Simulation summary

| formula | symmetry | system | method | remark | result |
|---|---|---|---|---|---|
| MgTi2Pd3 | P4/mmm | - | r²SCAN+D3(BJ) | - | electronic density of states near the Fermi level (within about 0.2 eV) 0.979 states/eV per atom |
| Cd2Al | P-62m | - | DFT (r2SCAN) | doubtful | electronic density of states near the Fermi level (within about 0.2 eV) 0.326 states/eV per atom |
| PdAgC2 | P63/mmc | on the lattice of PdAgO2 | DFT (r2SCAN) | - | electronic density of states near the Fermi level (within about 0.2 eV) 0.821 states/eV per atom |
| Ti2RuMoN4 | P-6m2 | with the lattice vectors of Ti2NbMoN4 | hybrid DFT (HSE06) | - | electronic density of states near the Fermi level (within about 0.2 eV) 0.416 states/eV per atom |
| V3Se | Pm-3n | - | DFT (r2SCAN) | - | electronic density of states near the Fermi level (within about 0.2 eV) 0.605 states/eV per atom |
| Y2Ni2Ga | Immm | (001) biaxial strain, ε = -1.5% | hybrid DFT (HSE06) | - | electronic density of states near the Fermi level (within about 0.2 eV) 0.443 states/eV per atom; strain energy per atom 4.780 meV atom⁻¹; mean in-plane stress σ_∥ (positive = tensile) -2.756 GPa |
| NiCo3 | Pm-3m | on the lattice of MoCo3 | WC | - | electronic density of states near the Fermi level (within about 0.2 eV) 1.153 states/eV per atom; average v_F 3.038 10⁵ m/s; electron spin polarization in an energy window around E_F -73.69 %; largest atomic spin magnetic moment 1.759 μ_B |
| La3RuZn2 | P4/mmm | - | OFR2 | - | electronic density of states near the Fermi level (within about 0.2 eV) 1.060 states/eV per atom |
| AlZnSn | P63mc | - | AM05 | - | electronic density of states near the Fermi level (within about 0.2 eV) 0.346 states/eV per atom |
| V2TaSi2 | P4/mbm | - | DFT (LDA) | doubtful: the average over energy may be far from the value at the Fermi level itself, and can even change the other way | electronic density of states near the Fermi level (within about 0.2 eV) 0.813 states/eV per atom |
| WAu5 | Cmmm | - | optB86b-vdW | - | electronic density of states near the Fermi level (within about 0.2 eV) 0.824 states/eV per atom |
| Sc2NiZnSi2 | Pmm2 | - | DFT-PBEsol | doubtful: it relaxed to a cell whose proportions differ from the given one's by over 8% | electronic density of states near the Fermi level (within about 0.2 eV) 0.519 states/eV per atom; polycrystalline shear modulus in the Voigt-Reuss-Hill approximation 76.58 GPa; E_Hill 187.8 GPa; intraband plasma frequency ω_p (isotropic average) 4.440 eV; directionally averaged resistivity–mean free path product 12.30 10⁻¹⁶ Ω m²; isotropic Poisson ratio (VRH) 0.227 |
| 1T-NiTe2 | P-3m1 | - | HSEsol+SOC | - | electronic density of states near the Fermi level (within about 0.2 eV) 0.407 states/eV per atom; average v_F 6.351 10⁵ m/s |
| BaLaPt4 | F-43m | - | hybrid DFT (HSE06) | - | electronic density of states near the Fermi level (within about 0.2 eV) 0.597 states/eV per atom |
| Sr2CuNi2 | Immm | - | DFT-PBEsol | - | electronic density of states near the Fermi level (within about 0.2 eV) 0.489 states/eV per atom; polycrystalline shear modulus in the Voigt-Reuss-Hill approximation 26.57 GPa; E_Hill 68.56 GPa; intraband plasma frequency ω_p (isotropic average) 3.476 eV; directionally averaged resistivity–mean free path product 19.46 10⁻¹⁶ Ω m²; isotropic Poisson ratio (VRH) 0.290 |
| Sr2CuZn | R3m | on the lattice of Ba2CuZn | rVV10 | - | electronic density of states near the Fermi level (within about 0.2 eV) 0.683 states/eV per atom; average v_F 5.090 10⁵ m/s |
| TiV3C4 | Pmm2 | - | r²SCAN+rVV10 | - | electronic density of states near the Fermi level (within about 0.2 eV) 0.532 states/eV per atom |
| BaCaMgAu2 | I-4m2 | - | DFT-PBEsol | - | electronic density of states near the Fermi level (within about 0.2 eV) 0.631 states/eV per atom; polycrystalline shear modulus in the Voigt-Reuss-Hill approximation 12.32 GPa; E_Hill 33.85 GPa; elastic stiffness c11 54.98 GPa; elastic stiffness c12 38.67 GPa; elastic stiffness c13 36.26 GPa |
| NbTiC | Pmmn | - | vdW-DF-cx | - | electronic density of states near the Fermi level (within about 0.2 eV) 0.611 states/eV per atom |
| Ti4Ru | I4/m | - | AM05 | - | electronic density of states near the Fermi level (within about 0.2 eV) 1.371 states/eV per atom |
| V4AuC2S | P-6m2 | - | OFR2 | - | electronic density of states near the Fermi level (within about 0.2 eV) 0.688 states/eV per atom |
| TaRu2 | I4/mmm | - | optB88-vdW | - | electronic density of states near the Fermi level (within about 0.2 eV) 0.884 states/eV per atom; average v_F 3.961 10⁵ m/s |
| Sn3Ge2C | I-4m2 | uniaxially strained by +2% along [001] | LDA (VWN) | - | electronic density of states near the Fermi level (within about 0.2 eV) 0.172 states/eV per atom |
| NiRu | P4/mmm | on the lattice of NiPt | LDA (VWN) | - | electronic density of states near the Fermi level (within about 0.2 eV) 1.519 states/eV per atom; average v_F 3.509 10⁵ m/s; largest atomic spin magnetic moment 0.000 μ_B |